Simulation summary

the third transition state in the aqueous cleavage of the Si-O bond of Si(OH)3-OB(OH)3⁻ (a cluster model of borosilicate glass) by H3PO4, 3 further explicit waters, etchant at 1 mol/L, associative path; at this point: Si-O breaks and H transfer by ωB97M-V/SMD//B3LYP-D4 -> bond order (Wiberg) of the Si–O linkage to the departing fragment 0.29, IAO atomic charge at the Si centre 1.89 e, partial charge on the leaving oxygen from intrinsic atomic orbital analysis -0.76 e
third saddle point along the reaction coordinate for Si–O cleavage by H₂PO₄⁻ in water (SiO₂ modeled as a Si(OH)₂F-OSiH₃ cluster), 3 further explicit waters, etchant at 1 mol/L, associative path; at this point: Si-O breaks by ωB97M-V/SMD//B3LYP-D4 -> bond order (Wiberg) of the Si–O linkage to the departing fragment 0.19, IAO atomic charge at the Si centre 1.95 e, partial charge on the leaving oxygen from intrinsic atomic orbital analysis -0.88 e
second transition state in the aqueous cleavage of the Si-O bond of SiF3-OH by water, 3 further explicit waters, in pure water, associative path; at this point: H transfer by ωB97M-V/SMD//B3LYP-D4 -> bond order (Wiberg) of the Si–O linkage to the departing fragment 0.73, IAO atomic charge at the Si centre 2.02 e, partial charge on the leaving oxygen from intrinsic atomic orbital analysis -0.92 e
second intermediate in the aqueous cleavage of the Si-O bond of Si(NH2)2(OH)-OSiH3 (a cluster model of silicon oxynitride) by HF, 3 further explicit waters, etchant at 1 mol/L, associative path; at this point: adduct by ωB97M-V/SMD//B3LYP-D4 -> bond order (Wiberg) of the Si–O linkage to the departing fragment 0.66, IAO atomic charge at the Si centre 1.82 e, partial charge on the leaving oxygen from intrinsic atomic orbital analysis -1.03 e
the first intermediate in the aqueous cleavage of the Si-O bond of SiF2-O in the ring SiF2O(SiH2O)2 (a cluster model of strained SiO2) by water, 3 further explicit waters, in pure water, associative path; at this point: adduct by ωB97M-V/SMD//B3LYP-D4 -> bond order (Wiberg) of the Si–O linkage to the departing fragment 0.68, IAO atomic charge at the Si centre 1.98 e, partial charge on the leaving oxygen from intrinsic atomic orbital analysis -1.03 e
the second intermediate in the aqueous cleavage of the Si-O bond of Si(CH3)(OH)2-OH (a cluster model of a low-k organosilicate) by H3PO4, 3 further explicit waters, etchant at 1 mol/L, associative path; at this point: adduct by ωB97M-V/SMD//B3LYP-D4 -> bond order (Wiberg) of the Si–O linkage to the departing fragment 0.33, IAO atomic charge at the Si centre 1.78 e, partial charge on the leaving oxygen from intrinsic atomic orbital analysis -0.71 e
first intermediate in the aqueous cleavage of the Si-O bond of Si(CH2NH2)(OH)2-OSiH3 (a cluster model of a low-k film or a silane's monolayer) by water (helped by H3PO4), 3 further explicit waters, etchant at 1 mol/L, associative path; at this point: adduct by ωB97M-V/SMD//B3LYP-D4 -> bond order (Wiberg) of the Si–O linkage to the departing fragment 0.61, IAO atomic charge at the Si centre 1.79 e, partial charge on the leaving oxygen from intrinsic atomic orbital analysis -1.03 e
the second transition state in the aqueous cleavage of the Si-O bond of SiF3-OSiH3 (a cluster model of SiO2) by water, 3 further explicit waters, in pure water, associative path; at this point: H transfer by ωB97M-V/SMD//B3LYP-D4 -> bond order (Wiberg) of the Si–O linkage to the departing fragment 0.69, IAO atomic charge at the Si centre 2.02 e, partial charge on the leaving oxygen from intrinsic atomic orbital analysis -1.03 e